Ca4SbAsO [#107] | hybrid DFT (HSE06) | electronic contribution to the dielectric constant 7.00 | refractive index 2.65 | refractive index anisotropy (Δn) 0.060 | normal-incidence reflectivity from ε∞ 0.204 | electronic polarizability αe 27.1 Å³ per formula unit